* Ti2Ag in I4/mmm, ε = +2% along [100], all other strain components zero: hybrid DFT (HSE06) (remark: without LO-TO splitting) highest Γ-point phonon frequency 303 1/cm
* TiTaMo2Ge2 in P4mm: DFT (PBEsol) (remark: without LO-TO splitting) highest Γ-point phonon frequency 275 1/cm
* CdZn3Se4 in P-43m: DFT (PBEsol) (remark: without LO-TO splitting) highest Γ-point phonon frequency 211 1/cm
* Sc2H2ClBr3 in P3m1: HSE06+D3 (remark: without LO-TO splitting) highest Γ-point phonon frequency 1129 1/cm